## Pd substitutional at the W site of freestanding single-layer 2H-WSe2
r2SCAN+rVV10 results
most stable charge with Fermi level in mid gap: 0.00 e

## Mo substitutional at the S site of freestanding single-layer 2H-WS2
dielectric-dependent range-separated hybrid r2SCAN results
most stable charge with Fermi level in mid gap: 0.00 e
highest stable charge: 1 e
lowest stable charge: -1 e

## interstitial Ni inside the layer in free-standing monolayer 2H-MoS2
rev-vdW-DF2 results
remark: a further charge may be stable
most stable charge with Fermi level in mid gap: 0.00 e